Calculated properties

| Formula | Symmetry | Functional | Remark | Formation energy [eV per atom] |
|---|---|---|---|---|
| ordered Ga1.5Al0.5Se3 | R3, #146 | PBEsol | - | -0.51 |
| In5BN4P2 | P3m1 | SevenNet-0+D3(BJ) (machine-learned potential) | - | 0.03 |
| Mg3ZnO4 | Pm-3m | PBE | doubtful: it includes the strain energy of another functional's geometry | -2.33 |
| ordered Ta0.5Nb0.5P | P1, #1 | r²SCAN | doubtful: it includes the strain energy of another functional's geometry | -1.07 |
| TaHfN2 | P-6m2, #187 | TPSS | doubtful: it includes the strain energy of another functional's geometry | -1.45 |
| SnPdAuIn | F-43m, #216 | PET-OMat-S (machine-learned potential) | - | -0.08 |
| Ta2Li16P8O | R-3, #148 | PBEsol | - | -0.82 |
| Al2Co3Ir3 | P-6m2, #187 | r²SCAN | doubtful: it includes the strain energy of another functional's geometry | -0.26 |